Simulation summary

Formula, Symmetry, System, Method, Remark, Result, measured
carbon (C), -, "two-dimensional crystal, +1% in-plane biaxial strain", DFT-PBEsol, "doubtful: the pseudopotential, basis or grid may have caused an error", E_strain 5.421 meV atom⁻¹, -
SSe₂Sn₄Te, #6, -, rev-vdW-DF2, -, volume 28 A^3/atom, -
Mo₅Nb₂, #69, -, DFT-PBEsol, -, calculated band gap Eg 0.0 eV, -
TaW4GeSi9, I4mm, -, DFT-r2SCAN, -, electronic DOS in a window of about ±0.4 eV centered on the Fermi energy 0.172 states/eV per atom, -
Mn₂OS, #166, FM ordering, LDA (VWN), -, electronic DOS in a window of about ±0.4 eV centered on the Fermi energy 0.607 states/eV per atom; spin polarization around the Fermi energy -12.64 %; largest local spin magnetic moment μ_spin 3.518 Bohr magnetons, -
boron nitride (BN), #42, "uniaxial ε_[100] = +2.4%, ε⊥ = 0", GFN1-xTB (tight binding), doubtful, orientationally averaged effective hole mass (harmonic average) 1.405 m0, -
wurtzite gallium mononitride, #186, -, PBE+D3, -, average ε∞ 5.762; polarization-averaged long-wavelength refractive index 2.400, "electronic permittivity = 5.35 (wurtzite, high-frequency), refractive index = 2.35 (wurtzite, at 1000 nm)"
ScBi2FeO6, R3, "+1.5% uniaxial strain along [0001], other dimensions held", PET-OMat-S (machine-learned potential), not the ground state, lowest zone-center optical phonon frequency (negative if imaginary) 77.81 cm⁻¹, -
Hf₂O₅Zn, #63, -, HSE06@PBE, -, "calculated direct gap Eg,dir 5.834 eV", -
infinite-layer CuO₂Sr, #123, -, MACE-MPA-0 (machine-learned potential), -, C44 42.49 GPa; Hill-averaged Poisson ratio 0.260; longitudinal wave speed cL in a polycrystal 5.867 km/s; transverse elastic wave velocity in the polycrystal 3.341 km/s; Debye temperature from elastic constants 463.3 K, -
ZrPdGeSi, Pm, -, DFT-PBEsol, -, average Pd-site bond length (6 nearest neighbors) 2.565 Å, -
AlN₂Sc, #141, (001) in-plane biaxial strain of +1.6%, SevenNet-0 (machine-learned potential), -, volume 10 A^3/atom, -
GaN₃Sc₂, #164, -, PET-MAD-S 1.6 (machine-learned potential), -, heat of formation -1.5 eV/atom, -
SnReSe4, P2/m, at 1.5 GPa, rev-vdW-DF2, -, distance from Re to its farthest first-shell neighbor 2.538 Å; dilatation ΔV/V -4.349 %, -
SnSi3CGe3, Pmm2, -1.2% biaxial strain in the (001) plane, DFT-PBEsol, -, electronic DOS in a window of about ±0.2 eV centered on the Fermi energy 0.198 states/eV per atom; E_strain 2.654 meV atom⁻¹; mean in-plane stress σ∥ (positive = tensile) -1.780 GPa, -
perovskite-type rubidium niobate, #38, [001] axis strained uniaxially by -2.4%, DFT-PBEsol, -, E_strain 4.322 meV atom⁻¹; uniaxial normal stress (compression negative) -4.189 GPa, -
Al₇GaN₈, #156, under 1.5 GPa pressure, GLLB-SC, -, electron band mass 0.35 m0, -
Al₂CoRu, #4, -, DFT-PBEsol, -, electronic DOS in a window of about ±0.2 eV centered on the Fermi energy 0.774 states/eV per atom, -
hexagonal cadmium(II) selenide, -, [0001] axis strained uniaxially by +1%, PET-OMat-S (machine-learned potential), -, lowest zone-center optical phonon frequency (negative if imaginary) 37.62 cm⁻¹, -
LiMgPt4, P-6, -, PW91, -, volume 15 A^3/atom, -
GeScSbSe4, I-4m2, -, DFT-PBEsol, -, volume 24 A^3/atom, -
LiPCrO4, Pnma, -, PBE+U, -, largest local spin magnetic moment μ_spin 3.750 Bohr magnetons, -
HfO₈Zr₃, #25, (010) in-plane biaxial strain of +2%, HSE06@PBE, -, "calculated direct gap Eg,dir 6.179 eV", -
Mo₃N₄W, #186, -, DFT-PBEsol, -, calculated band gap Eg 0.0 eV, -